Simulation summary

- BaPbTi2O6 in P4/mmm, +1% biaxial strain in the (110) plane: PBE relative change in the (110) interplanar spacing -0.631 %
- K2La2Ti3O10 in I4/mmm, +0.8% biaxial strain in the (110) plane: PBE relative change in the (110) interplanar spacing -0.393 %
- ScCo4Al8 in I4/mmm, -0.8% biaxial strain in the (110) plane: PBEsol relative change in the (110) interplanar spacing 0.471 %
- K2NiF4-type dibarium stannate, (110) biaxial strain, ε = +1.5%: PBEsol relative change in the (110) interplanar spacing -1.060 %
- VTaO4 in I-4m2, -1% biaxial strain in the (110) plane: PBEsol relative change in the (110) interplanar spacing 1.085 %
- AgLaPbSb in #129, (110) biaxial strain, ε = +3%: PBE relative change in the (110) interplanar spacing -2.204 %
- Hg4Te5Zn in #119, (110) biaxial strain, ε = +0.75%: PBE relative change in the (110) interplanar spacing -0.990 %
- lanthanum copper oxyselenide (LaCuOSe) in #129, (110) biaxial strain, ε = -0.5%: PBEsol relative change in the (110) interplanar spacing 0.408 %